Task: estimate the HLE16 result for RbKTiCl6 (I-4, No. 82) (same cell size and shape as RbKZrCl6) (remark: doubtful).
Answer: orientationally averaged effective hole mass (harmonic average) 4.477 mₑ

Q: What does hybrid DFT (HSE06) give for In2Ge2O5 (P-3m1, No. 164)?
A: The calculated min. direct gap is 1.204 eV and the median optical transition energy is 5.348 eV.

Task: estimate the PET-OMAD-S (machine-learned potential) result for Mg2CdBN3 (P63/mmc, No. 194).
Answer: C44 12.79 GPa, Poisson's ratio (Hill) 0.386, longitudinal sound speed in the polycrystalline material 5.999 km s⁻¹, S-wave velocity of the polycrystalline material 2.586 km s⁻¹ and Debye temperature ΘD from the average sound velocity 364.7 K

Task: estimate the SCAN+rVV10 result for YTiZr6 (P-6m2).
Answer: electronic DOS in a window of about ±0.2 eV centered on the Fermi energy 0.729 states/eV per atom